Computed values

transition-state theory on optB88-vdW//r²SCAN+rVV10 predicts that the reaction [C4H10N]* + Ru(tmm)(CO)3 → [C4H10N]Ru(tmm)(CO)2* + CO (Ru(tmm)(CO)3 = tricarbonyl(trimethylenemethane)ruthenium) at a full inhibitor layer of butylamine (bound by BuNH2 → C4H10N* + ½ H2; 5.6 per nm²) on pristine (100) surface of TiN (A = 1.78 nm², P = 10 Pa) (remark: not checked against measurements; from a constrained structure, not a true saddle; its electronic state is in doubt; the final products' energy is unknown; with estimated vibrations) has a log10 of the net rate per site in s⁻¹, ignoring competing reactions (150 °C) of -44.2, a log10 of the net rate per site in s⁻¹, ignoring competing reactions (250 °C) of -36.3 and a log10 of the net rate per site in s⁻¹, ignoring competing reactions (350 °C) of -30.8.

DFT (r2SCAN) predicts that B on C's site in 4H-SiC (space group P63mc) (in its lowest form at each charge) (remark: not checked against measurements) has a transition level above valence band (0/-1) of 0.43 eV, a pressure coefficient of the transition level's height above the valence band (0/-1) of 2 meV/GPa and a pressure coefficient of the transition level's depth below the conduction band (0/-1) of 0 meV/GPa. Experiment gives SiC (4H, P63mc) a defect level above the valence band of 0.65 eV (for B, acceptor, deep level).

r²SCAN+rVV10 gives t-phase (P42/nmc) HfO2 with Al and Ce dopants on 12.5% and 6.25% of the cation sites and compensating vacancies on 3.12% of the O sublattice (relaxed lattice parameters and positions (zero stress), one Hf26Al4Ce2O62 SQS, no configurational averaging) (remark: the tetragonal cell is distorted, and is tetragonal only on average) an effective coordination number of O of 3.1 and a mean bond length of O of 2.083 Å.

harmonic transition-state theory on optB88-vdW//rev-vdW-DF2 gives CH3CH(CH2)CH3 ligand loss, Al(CH3CH(CH2)CH3)(CH2CHCH2)* → Al(CH2CHCH2)* + CH3CH(CH2)CH3*, on the Al/Rh-terminated (110) face of RhAl (remark: the same calculation in rev-vdW-DF2 missed its lab check on barriers) a log10 of the forward rate constant in s⁻¹ (200 °C) of 4.4, a log10 of the forward rate constant in s⁻¹ (300 °C) of 5.9, a log10 of the forward rate constant in s⁻¹ (400 °C) of 6.9 and a log10 of the backward rate constant in s⁻¹ (300 °C, per site at unit coverages) of 9.5.